Simulation summary

Formula	Symmetry	System	Theory	Result
wurtzite AlN	P63mc	B on Al's site next to Sc on Al's site, charge -1, spin 1/2, about C1 symmetry, nucleus: Al with 4 N at 1.90 to 1.94 Å, 2.84 Å from the atom with the most spin	HSE06	quadrupole coupling eQVzz/h of ²⁷Al -2.03 MHz; field-gradient asymmetry η 0.48; net spin on the atom (in its Voronoi cell) 0.121 electrons; net s spin on the atom (in its PAW sphere) 0.003 electrons; net p spin on the atom (in its PAW sphere) 0.015 electrons; net d spin on the atom (in its PAW sphere) 0.012 electrons
α-Al₂O₃	-	(Mg_{Al} + C_{O}) complex, charge 0, spin 1/2, about C1 symmetry, nucleus: Al with 5 O at 1.85 to 1.98 Å and 1 C at 2.05 Å, 2.05 Å from the atom with the most spin	r²SCAN on HSE06 geometries	quadrupole coupling eQVzz/h of ²⁷Al -4.94 MHz; net spin on the atom (in its Voronoi cell) 0.030 electrons